Y/Nb co-substituted Pca2₁ ZrO2 (Y on 6.25% of cation sites, Nb on 6.25% of cation sites), lattice-matched to the polar phase's (001) plane under +2% biaxial strain, own minimum-energy orientation, cation disorder from a single Zr28Y2Nb2O64 SQS by r2SCAN+rVV10 -> Y effective coordination number 6.7, mean bond length of yttrium atoms 2.277 angstrom, Zr effective coordination number 6.5, mean bond length of zirconium atoms 2.152 angstrom, Nb effective coordination number 6.0, mean bond length of niobium atoms 2.033 angstrom
Y-doped tetragonal (P42/nmc) HfO2 with Y on 12.5% of cation sites and compensating vacancies on 3.12% of O sites, lattice-matched to the polar phase's (001) plane under +2% biaxial strain, own minimum-energy orientation, cation disorder from a single Hf28Y4O62 SQS by r2SCAN+rVV10 (remark: the tetragonal cell is distorted, and is tetragonal only on average) -> Y effective coordination number 6.7, mean bond length of yttrium atoms 2.307 angstrom, Hf effective coordination number 6.4, mean bond length of hafnium atoms 2.132 angstrom, O effective coordination number 3.3, mean bond length of oxygen atoms 2.149 angstrom